Calculated properties

Task: estimate the transition-state theory on r2SCAN+rVV10 result for the reaction SiH3Cl(g) → SiH3* + Cl* (dissociative adsorption; SiH3 goes to the Si rest atom and Cl to the Si adatom) at an adatom and the nearest rest atom (bare Si and bare Si) on clean Si(111)-2×2 with adatoms (cell area 1.54 nm²) (remark: this method missed its lab check on barriers).
Answer: log10 of the pseudo-first-order rate constant (s⁻¹) for reaction of a free site with the gas at 1 Torr and 400 °C 2.9, log10 of the pseudo-first-order rate constant (s⁻¹) for reaction of a free site with the gas at 1 Torr and 600 °C 2.7, log10 of the pseudo-first-order rate constant (s⁻¹) for reaction of a free site with the gas at 1 Torr and 800 °C 2.7, log10 of the pseudo-first-order rate constant (s⁻¹) for reaction of a free site with the gas at 1 Torr and 1000 °C 2.6, log10(kf/s⁻¹) at 400 °C starting from the adsorbed pre-reaction complex 10.0 and log10(kf/s⁻¹) at 600 °C starting from the adsorbed pre-reaction complex 10.3